LiSr$_{2}$Pt$_{2}$Al (space group Ibam, No. 72) by DFT (r2SCAN) => minimum platinum–aluminum bond distance d$_{min}$ 2.51 Å, minimum lithium–platinum bond distance d$_{min}$ 2.73 Å, minimum strontium–platinum bond distance d$_{min}$ 3.14 Å
C$_{4}$H$_{3}$N$_{2}$O$_{3}$PZn (space group P2$_{1}$/c, No. 14) by r²SCAN+rVV10 => minimum carbon–hydrogen bond distance d$_{min}$ 1.08 Å, minimum carbon–nitrogen bond distance d$_{min}$ 1.33 Å, minimum phosphorus–oxygen bond distance d$_{min}$ 1.52 Å, minimum zinc–oxygen bond distance d$_{min}$ 1.96 Å
Rh$_{2}$InGe (space group Pmmn, No. 59) by DFT (r2SCAN) => minimum rhodium–germanium bond distance d$_{min}$ 2.41 Å, minimum rhodium–indium bond distance d$_{min}$ 2.78 Å
Ta2P5 (space group Pnma) by DFT (r2SCAN) => minimum P–P interatomic distance 2.15 Å, minimum tantalum–phosphorus bond distance d$_{min}$ 2.51 Å
C$_{7}$H$_{4}$Cl$_{2}$O (space group P2$_{1}$/c, No. 14) by r²SCAN+rVV10 => minimum carbon–hydrogen bond distance d$_{min}$ 1.08 Å, minimum carbon–oxygen bond distance d$_{min}$ 1.22 Å, minimum C–C interatomic distance 1.38 Å, minimum carbon–chlorine bond distance d$_{min}$ 1.73 Å
TlIn$_{4}$I$_{5}$ (space group R$\bar{3}$m, No. 166) by r²SCAN+rVV10 => minimum indium–iodine bond distance d$_{min}$ 3.44 Å, minimum thallium–iodine bond distance d$_{min}$ 3.47 Å
K$_{2}$PdBr$_{4}$ (space group P4/mmm, No. 123) by r²SCAN+rVV10 => minimum palladium–bromine bond distance d$_{min}$ 2.46 Å, minimum potassium–bromine bond distance d$_{min}$ 3.35 Å
Y$_{4}$MgRh$_{3}$O$_{12}$ (space group P$\bar{1}$, No. 2) by DFT (r2SCAN) => minimum rhodium–oxygen bond distance d$_{min}$ 2.01 Å, minimum magnesium–oxygen bond distance d$_{min}$ 2.03 Å, minimum yttrium–oxygen bond distance d$_{min}$ 2.21 Å
K$_{5}$PaO$_{5}$ (space group C2/m, No. 12) by DFT (r2SCAN) => minimum protactinium–oxygen bond distance d$_{min}$ 2.13 Å, minimum potassium–oxygen bond distance d$_{min}$ 2.58 Å
Ca$_{2}$Ir$_{3}$Al (space group R$\bar{3}$m, No. 166) by DFT (r2SCAN) => minimum iridium–aluminum bond distance d$_{min}$ 2.58 Å, minimum calcium–iridium bond distance d$_{min}$ 3.00 Å
CuNi$_{2}$GeO$_{6}$ (space group R3, No. 146) by r²SCAN+U => minimum germanium–oxygen bond distance d$_{min}$ 1.85 Å, minimum copper–oxygen bond distance d$_{min}$ 1.95 Å, minimum nickel–oxygen bond distance d$_{min}$ 1.95 Å
Y$_{3}$PtZn$_{3}$Si$_{2}$ (space group P$\bar{6}$2m, No. 189) by DFT (r2SCAN) => minimum zinc–silicon bond distance d$_{min}$ 2.67 Å, minimum platinum–zinc bond distance d$_{min}$ 2.68 Å, minimum yttrium–platinum bond distance d$_{min}$ 2.85 Å